First-principles data

Q: What does r2SCAN+rVV10 with HSE06 band edges give for a H$_\text{i}$ center in monoclinic Tc$_{3}$Se$_{4}$I (P2$_{1}$/c) (growth conditions giving the lowest defect formation energy)?
A: The defect formation energy at mid-gap is 1.72 eV.